Simulation summary

At the hybrid DFT (HSE06) level, cubic Ag1 In1 Zr6 (space group Pm-3, cubic) shows a density of states within about 0.4 eV of the Fermi level of 0.729 states/eV per atom.